Calculated properties

BeTe (space group F-43m), +1% uniaxial strain along [111] by mBJ -> mean electron effective mass 0.41 m_e
zinc-blende boron arsenide by DFT-LDA -> mean electron effective mass 0.30 m_e
rock-salt calcium selenide (space group No. 225), under an applied pressure of 1 GPa by DFT-LDA -> mean electron effective mass 0.36 m_e
double perovskite Cs2NaYBr6 by DFT (PBEsol) -> mean electron effective mass 1.18 m_e
CaMg2Sb2 (space group No. 164) by PBEsol+D3(BJ) -> mean electron effective mass 0.30 m_e
MgZnSSe (space group No. 156), under an applied pressure of 1.5 GPa by LDA (VWN) -> mean electron effective mass 0.17 m_e
wurtzite aluminum nitride (space group No. 186) by PBE+D3(BJ) -> mean electron effective mass 0.30 m_e
KTaO3 (space group Pm-3m), -1.2% biaxial strain in the (001) plane by SCAN -> mean electron effective mass 0.41 m_e; vs experiment: unstrained KTaO3 (perovskite, Pm-3m): electron mass 0.8 m_e (density-of-states, Seebeck coefficient)